Simulation summary

ordered Ta1.5Nb1.5C2N (Pm, monoclinic), uniaxial strain ε = +1.5% along [001] by DFT (PBE) -> lattice constant a 5.355 Å, lattice constant b 2.956 Å, lattice constant c 9.170 Å, density 10.27 g/cm³, mean distance to the nearest neighbour 2.129 Å, shortest distance from Nb to its first shell of neighbours 2.071 Å
Al4Zn4EuBe4 (C2/m, monoclinic) by PBE+U -> lattice constant a 10.05 Å, lattice constant b 8.612 Å, lattice constant c 5.427 Å, β of the conventional cell 121.1 °
MoNb5N6 (P-6m2, hexagonal), biaxially strained by +1.6% in the (0001) plane by DFT (PBEsol) -> lattice constant a 2.972 Å, lattice constant c 16.94 Å, density 8.259 g/cm³, mean distance to the nearest neighbour 2.217 Å, shortest distance from N to its first shell of neighbours 2.194 Å, longest distance from N to its first shell of neighbours 2.232 Å
delafossite InCuO2, biaxially strained by +2.25% in the (0001) plane by DFT (PBE) -> lattice constant a 3.435 Å, lattice constant c 17.23 Å, density 5.952 g/cm³, mean distance to the nearest neighbour 1.940 Å, shortest distance from O to its first shell of neighbours 1.841 Å, longest distance from O to its first shell of neighbours 1.841 Å; vs expt.: unstrained InCuO2 (delafossite, R-3m): a = 3.292, c = 17.388 Å
SnNbBa2O6 (Fm-3m, cubic), pressurized to 6 GPa by DFT (r2SCAN) -> lattice constant a 8.166 Å, density 7.101 g/cm³, mean distance to the nearest neighbour 2.207 Å, mean distance from the Nb site to its 6 nearest neighbours 2.036 Å
VScO2F2 (C2/c, monoclinic) by PBE+U -> lattice constant a 11.58 Å, lattice constant b 4.955 Å, lattice constant c 5.753 Å, β of the conventional cell 95.90 °
AlInScN3 (I4mm, tetragonal), uniaxial strain ε = +1% along [110] by DFT (PBEsol) -> lattice constant a 3.165 Å, lattice constant c 13.10 Å, density 5.792 g/cm³, mean distance to the nearest neighbour 2.073 Å, shortest distance from N to its first shell of neighbours 2.027 Å, longest distance from N to its first shell of neighbours 2.416 Å
KScO2 (R-3m) by DFT (LDA) -> lattice constant a 3.169 Å, lattice constant c 17.94 Å, density 3.704 g/cm³, mean distance to the nearest neighbour 2.254 Å; vs expt.: a = 3.22, c = 18.3 Å (α-NaFeO2 type, powder), density 3.46 g/cm³ (α-NaFeO2 type, powder)